bare TiN(100), surface Ti atom (bonded to 5 N, and to O of the adsorbate; 0.1 Å below the adsorbate-free surface's top heavy atom) beside intact adsorbed BuOH, coverage 0.86 per nm² by RPBE ΔSCF on r²SCAN+rVV10 geometries (remark: its lab check passed, but had no case like this) -> XPS chemical shift of Ti 2p3/2 from the substrate component 0.12 eV
clean C54-TiSi₂(001) slab, surface Ti atom (bonded to 8 Si, and to N of the adsorbate; 0.1 Å above the adsorbate-free surface's top heavy atom) beside intact adsorbed SiMe2(NMe2)2, surface concentration Γ = 0.64 nm⁻² by RPBE ΔSCF on r²SCAN+rVV10 geometries (remark: its lab check passed, but had no case like this; the thin slab distorts; the surface is metastable, as it has a lower form) -> XPS chemical shift of Ti 2p3/2 from the substrate component 0.69 eV
bare anatase TiO2(101), surface Ti atom (bonded to 5 O, and to O of the adsorbate; 0.7 Å below the adsorbate-free surface's top heavy atom) beside the adsorbed product of the step MoO2Cl2 → MoO2Cl* + Cl*, coverage 0.86 per nm² by r²SCAN ΔSCF on r²SCAN+rVV10 geometries (remark: its lab check passed, but had no case like this; the product may have lower forms; less sure for a transition metal in a compound) -> XPS chemical shift of Ti 2p3/2 from the substrate component -0.03 eV, ΔBE_initial(Ti 2p3/2) vs. substrate peak -0.17 eV, final-state contribution to the Ti 2p3/2 core-level shift relative to the substrate peak 0.14 eV